Simulation summary

At the PBEsol level, rock-salt zinc oxide [Fm-3m] (-1% uniaxial strain along [111]) shows an E_strained − E_unstrained of 0.659 meV per atom and an axial stress under uniaxial loading (tensile positive) of -2.188 GPa. At the r2SCAN+D3(BJ)-ATM level, monoclinic C6H9N3S2 [P21] (+2.4% biaxial strain in the (001) plane) shows an E_strained − E_unstrained of 0.508 meV per atom and a mean biaxial stress (tension positive) of 0.410 GPa. At the rVV10 level, triclinic C10H12N2O8S2 [P-1] (+1% biaxial strain in the (001) plane) shows an E_strained − E_unstrained of 0.111 meV per atom and a mean biaxial stress (tension positive) of 0.172 GPa. According to PBEsol, orthorhombic Ag2GeSTe2 [Cmc21] (-0.8% uniaxial strain along [100]) has an E_strained − E_unstrained of 0.177 meV per atom and an axial stress under uniaxial loading (tensile positive) of -0.283 GPa. According to r²SCAN, monoclinic KAgHgS2 [C2/m] (-3% biaxial strain in the (010) plane) has an E_strained − E_unstrained of 6.107 meV per atom and a mean biaxial stress (tension positive) of -1.241 GPa. According to PET-OMat-S (machine-learned potential), tetragonal Sc4TiCd5 [P4/mmm] (+0.5% biaxial strain in the (110) plane) has an E_strained − E_unstrained of 0.484 meV per atom and a mean biaxial stress (tension positive) of 0.717 GPa. At the PET-OMat-S (machine-learned potential) level, L12-ordered Au3Cu (+2% biaxial strain in the (110) plane) shows an E_strained − E_unstrained of 5.868 meV per atom and a mean biaxial stress (tension positive) of 2.939 GPa. At the PBEsol level, monoclinic BaTiS4 [C2/c] (+2% biaxial strain in the (100) plane) shows an E_strained − E_unstrained of 4.749 meV per atom and a mean biaxial stress (tension positive) of 1.460 GPa. According to SevenNet-l3i5 (machine-learned potential), SrTa2O6 [C2/m] (+1% biaxial strain in the (100) plane) has an E_strained − E_unstrained of 1.639 meV per atom and a mean biaxial stress (tension positive) of 1.720 GPa. According to PET-MAD-S 1.6 (machine-learned potential), trigonal Nb10Pb7 [P-31m] (-2.4% biaxial strain in the (0001) plane, other dimensions held) has an E_strained − E_unstrained of 22.88 meV per atom and a mean biaxial stress (tension positive) of -7.604 GPa. According to r²SCAN, orthorhombic RuGa2 [Fddd] (-0.5% biaxial strain in the (001) plane) has an E_strained − E_unstrained of 0.813 meV per atom and a mean biaxial stress (tension positive) of -1.575 GPa. According to PBEsol, A-type lanthanum oxide (+2% uniaxial strain along [11-20], other dimensions held) has an E_strained − E_unstrained of 3.854 meV per atom and an axial stress under uniaxial loading (tensile positive) of 4.087 GPa. According to rVV10, triclinic C4H8N10O8 [P-1] (-1.6% biaxial strain in the (010) plane) has an E_strained − E_unstrained of 0.523 meV per atom and a mean biaxial stress (tension positive) of -0.537 GPa. At the PET-OMat-S (machine-learned potential) level, TbPtC2 [Amm2] (-2% uniaxial strain along [100]) shows an E_strained − E_unstrained of 2.685 meV per atom and an axial stress under uniaxial loading (tensile positive) of -2.787 GPa. According to PET-MAD-S 1.6 (machine-learned potential), monoclinic La4Rh2Cu3Au [Cm] (+2% biaxial strain in the (001) plane, other dimensions held) has an E_strained − E_unstrained of 7.856 meV per atom and a mean biaxial stress (tension positive) of 2.655 GPa. At the PET-OMat-S (machine-learned potential) level, Fe8Ag [I4/mmm] (-2.4% biaxial strain in the (001) plane) shows an E_strained − E_unstrained of 6.173 meV per atom and a mean biaxial stress (tension positive) of -3.264 GPa. According to PET-OMAD-S (machine-learned potential), L12 Pt3Sn [Pm-3m] (+2% uniaxial strain along [111]) has an E_strained − E_unstrained of 3.741 meV per atom and an axial stress under uniaxial loading (tensile positive) of 3.658 GPa. According to PET-OMAD-S (machine-learned potential), orthorhombic BeSiN2 [Pna21] (-2.4% uniaxial strain along [010], other dimensions held) has an E_strained − E_unstrained of 7.007 meV per atom and an axial stress under uniaxial loading (tensile positive) of -11.49 GPa. At the SevenNet-0 (machine-learned potential) level, monoclinic ordered W0.25Mo0.75N [C2/m] (+2% uniaxial strain along [001], other dimensions held) shows an E_strained − E_unstrained of 5.673 meV per atom and an axial stress under uniaxial loading (tensile positive) of 8.900 GPa. At the MACE-MPA-0 (machine-learned potential) level, FeGe2 [I4/mcm] (+1% uniaxial strain along [100]) shows an E_strained − E_unstrained of 0.735 meV per atom and an axial stress under uniaxial loading (tensile positive) of 1.605 GPa. According to PBEsol, TaNb3P8 [P1] (+2.4% biaxial strain in the (001) plane) has an E_strained − E_unstrained of 17.26 meV per atom and a mean biaxial stress (tension positive) of 7.173 GPa. According to r²SCAN, Sc5Ag4Zn [P4/mmm] (-1.5% uniaxial strain along [110]) (remark: doubtful) has an E_strained − E_unstrained of 1.125 meV per atom. According to B3LYP, cubic Mg6Si2NF [Fm-3m] (+1.6% biaxial strain in the (111) plane) has an E_strained − E_unstrained of 3.444 meV per atom and a mean biaxial stress (tension positive) of 2.233 GPa. At the rVV10 level, α-tin monoxide [P4/nmm] (-2.4% uniaxial strain along [110]) shows an E_strained − E_unstrained of 5.285 meV per atom and an axial stress under uniaxial loading (tensile positive) of -3.808 GPa.